First-principles data

Fe3Mo5N8 (C2/m) by r2SCAN → calculated band gap 0.00 eV
Hf2ZrCo2Si3 (Cmcm) by r2SCAN → calculated band gap 0.00 eV
Mn3Co (I4/mmm, tetragonal) by r2SCAN → calculated band gap 0.00 eV
CaIn2Te4 (I4/m, tetragonal) by HSE06 → calculated band gap 1.66 eV
NaAt·2H2O (P-1, triclinic) by HSE06 → calculated band gap 3.99 eV
Na8Ti5O14 (P-1, triclinic) by HSE06 → calculated band gap 5.33 eV
Mg2Zr2Ti (I4/mmm) by r2SCAN → calculated band gap 0.00 eV
Ru3Rh (Pmm2, orthorhombic) by r2SCAN → calculated band gap 0.00 eV